Simulation summary

formula  space group  functional  remark  E_f [eV atom⁻¹]
FeLiI₄  I4̄  HSE06  not the ground state  -0.8
GaInBP₃  Cm  r2SCAN-L  doubtful: it includes the strain energy of another functional's geometry  -0.2
InAgPdCo  Pmmm  optB88-vdW  doubtful: it relaxed to a cell whose proportions differ from the given one's by over 8%  0.0
Al₂AgLiS₄  I4̄2m  PBEsol  -  -1.0